Simulation summary

4H-SiC, defect pair of a carbon-on-silicon antisite defect and a substitutional chlorine impurity at the carbon site, 4H polytype, charge 0, spin 1/2, on the hexagonal site of C and the quasi-cubic site of Si, about Cs symmetry, nucleus: Si with 4 C at 1.88 to 1.89 Å, 2.65 Å from the atom with the most spin / r2SCAN on HSE06 geometries / net spin on the atom (in its Voronoi cell): 0.054 electrons
o-HfO2 (space group Pca2_1, No. 29), defect pair of a substitutional nitrogen impurity at the oxygen site and a substitutional silicon impurity at the hafnium site, charge 0, spin 1/2, on the O site with 3 Hf at a mean 2.10 Å, about C1 symmetry, nucleus: Si with 4 O at 1.69 to 1.97 Å and 1 N at 1.83 Å, part of the defect, 1.83 Å from the atom with the most spin / PBEsol on HSE06 geometries (remark: this charge is never the stable one; the electron may be partly the host's own) / net spin on the atom (in its Voronoi cell): -0.010 electrons